DFT results

- RbAc(SO<sub>4</sub>)<sub>2</sub> (No. 2): r²SCAN number of 3p electrons per sulfur atom in filled states 1.2, occupied S 3p band center relative to the valence band maximum -5.84 eV, number of 2p electrons per oxygen atom in filled states 4.8, occupied O 2p band center relative to the valence band maximum -2.55 eV
- YCoSb<sub>2</sub> (No. 129): r²SCAN number of 4d electrons per yttrium atom in filled states 2.2, band center ε_4d − E<sub>F</sub> of occupied Y states -2.81 eV, number of 3d electrons per cobalt atom in filled states 8.0, band center ε_3d − E<sub>F</sub> of occupied Co states -2.00 eV, number of 5s electrons per antimony atom in filled states 1.6, band center ε_5s − E<sub>F</sub> of occupied Sb states -9.83 eV
- La<sub>3</sub>PtGe<sub>3</sub> (No. 12): r²SCAN number of 4s electrons per germanium atom in filled states 1.3, band center ε_4s − E<sub>F</sub> of occupied Ge states -8.59 eV, number of 4p electrons per germanium atom in filled states 2.8, band center ε_4p − E<sub>F</sub> of occupied Ge states -2.53 eV
- ordered Mg<sub>0.8</sub>Cd<sub>0.2</sub>Te (No. 156): r2SCAN+rVV10 number of 4d electrons per cadmium atom in filled states 10, occupied Cd 4d band center relative to the valence band maximum -8.06 eV, number of 5s electrons per tellurium atom in filled states 1.9, occupied Te 5s band center relative to the valence band maximum -10.38 eV, number of 5p electrons per tellurium atom in filled states 5.3, occupied Te 5p band center relative to the valence band maximum -1.79 eV
- C18H14N4OS (P21): r2SCAN+rVV10 number of 2p electrons per carbon atom in filled states 2.7, occupied C 2p band center relative to the valence band maximum -5.06 eV, number of 1s electrons per hydrogen atom in filled states 0.7, occupied H 1s band center relative to the valence band maximum -5.49 eV, number of 2p electrons per oxygen atom in filled states 4.6, occupied O 2p band center relative to the valence band maximum -3.48 eV
- Mn<sub>8</sub>Si (No. 42): r²SCAN number of 3d electrons per manganese atom in filled states 5.7, band center ε_3d − E<sub>F</sub> of occupied Mn states -2.85 eV, number of 3p electrons per silicon atom in filled states 3.5, band center ε_3p − E<sub>F</sub> of occupied Si states -4.04 eV
- Zr2V3Si (P63/mmc): r²SCAN number of 4d electrons per zirconium atom in filled states 3.1, band center ε_4d − E<sub>F</sub> of occupied Zr states -1.50 eV, number of 3d electrons per vanadium atom in filled states 3.9, band center ε_3d − E<sub>F</sub> of occupied V states -1.29 eV, number of 3p electrons per silicon atom in filled states 3.2, band center ε_3p − E<sub>F</sub> of occupied Si states -3.14 eV
- Y<sub>2</sub>NiRhB<sub>2</sub>N<sub>2</sub> (No. 115): r²SCAN number of 4d electrons per yttrium atom in filled states 1.6, band center ε_4d − E<sub>F</sub> of occupied Y states -4.09 eV, number of 3d electrons per nickel atom in filled states 8.8, band center ε_3d − E<sub>F</sub> of occupied Ni states -2.53 eV, number of 4d electrons per rhodium atom in filled states 8.2, band center ε_4d − E<sub>F</sub> of occupied Rh states -3.80 eV